Computed values

Compound & Space group & Theory & Remark & E_mix (ref. Sn₂O₃ and Ge₂O₃, both R3̄) [meV/atom] \\
\hline
SnGeO₃ & R3 & DFT-LDA & doubtful: it includes the strain energy of another functional's geometry & 15.44 \\
Sn3GeO6 & R3 & HSE & doubtful: it includes the strain energy of another functional's geometry & 45.70 \\